| formula | theory | remark | grain boundary energy [J/m²] | excess volume per area [Å] |
|---|---|---|---|---|
| (10-14) symmetric tilt grain boundary about the [1-210] axis in hcp Re | r²SCAN | this method missed its lab check | 1.396 | 0.09 |